Simulation summary

one N atom replacing one O atom in a-InGaZnO4 (fourfold O site in the pristine host, with Ga at 1.92 Å and Zn at 1.94, 1.99 and 2.06 Å) was studied in HISS (remark: a learned potential made the glass; not checked against measurements, and a related check on crystals missed; one site in one model), where its transition level below conduction band (+1/-1) equals 1.61 eV and its transition level above valence band (+1/-1) equals 1.82 eV.